First-principles data

compound & symmetry & system & functional & result & experimental value \\
\hline
magnesite (MgCO$_3$) & R$\bar{3}$c & - & AFQMC on cohesion (with the RPA's size correction) & cohesive energy by AFQMC 5.71 eV per atom; share of the cohesive energy that comes from correlation 33 % & cohesive energy 2707.7 kJ/mol, or 5.6127 eV per atom (298 K) \\
Mn$_4$AlSnGe & P4mm & - & DFT-r2SCAN & density 6.37 g/cm³; energy above competing phases 96 meV/atom; cohesive energy 3.47 eV/atom; states at Fermi level 0.55 per eV per atom & - \\
Be$_2$AlPN$_4$ & Pmn2$_1$ & - & G0W0 with the Bethe-Salpeter equation (from r²SCAN) & energy of the lowest direct exciton by G0W0 and the Bethe-Salpeter equation 7.16 eV; calculated binding energy of the exciton that the optical gap counts 0.34 eV & - \\
V$_3$BC$_2$ & C2 & NM calculation & DFT-r2SCAN & volume 9.3 Å³ per atom & - \\
BaNb$_2$Co$_2$As$_4$ & Pmna & NM calculation & DFT-r2SCAN & volume 22.2 Å³ per atom & - \\
BaCu3SbO5 & P2/c & - & DFT-r2SCAN & calculated band gap 0.00 eV & - \\
Cd4AsSe2I & I-42m & - & r²SCAN+rVV10 & calculated least direct gap 0.84 eV & - \\
ScHf(CN$_2$)$_2$N & P6$_3$/mmc & - & r²SCAN+rVV10 & formation energy -0.93 eV per atom & - \\
MoFe$_4$Ir$_7$ & R3m & - & DFT-r2SCAN & formation energy -0.09 eV per atom & - \\
Y2Al & P63/mmc & - & DFT-r2SCAN & formation energy -0.32 eV per atom & - \\
Cu$_3$Zn$_2$O$_5$ & C2 & - & PET-OMat, harmonic, on a structure that the potential relaxed and DFT didn't & lowest optical phonon at Γ (negative if imaginary) by a learned potential 20 cm⁻¹; highest phonon at Γ without the LO shift by a learned potential 566 cm⁻¹; lowest phonon among the waves that double the cell (negative if imaginary) by a learned potential 10 cm⁻¹; most imaginary phonon (negative, or 0 if there is none) by a learned potential 0 cm⁻¹; top of the phonon spectrum by a learned potential 612 cm⁻¹; mean phonon frequency by a learned potential 295 cm⁻¹ & - \\
FeReF$_7$ & P1 & - & r²SCAN+U+rVV10 & volume 12.0 Å³ per atom & - \\
NiCr$_2$ZrO$_6$ & Pc & - & r²SCAN+U & density 5.75 g/cm³; energy above competing phases 95 meV/atom & - \\
AlTiNS2 & P3m1 & - & r²SCAN+rVV10 & formation energy -1.50 eV per atom & - \\
beta-SrCN$_2$ & - & - & DFT-r2SCAN & formation energy -0.98 eV per atom & SrCN2 (phase not stated): formation enthalpy -72.5 kcal/mol (298 K) \\
Ga2Ge & Pmna & - & DFT-r2SCAN & magnetic moment 0.00 μB per atom & - \\